* clean W(110) surface, surface W atom (bonded to H and 10 W, and to C and Zr of the adsorbate; level with the adsorbate-free surface's top heavy atom) beside reacted Zr(NMe2)4 (split into C8H23N4Zr (on W) and H (on W)), at a coverage of 0.88/nm²: PBEsol ΔSCF on r2SCAN+rVV10 geometries (remark: its lab check passed, but had no case like this; other products may be lower) W 4f7/2 core-electron binding energy (CEBE) from EF on a scale anchored to one measured line 31.17 eV, ΔEB(W 4f7/2) relative to the substrate line -0.22 eV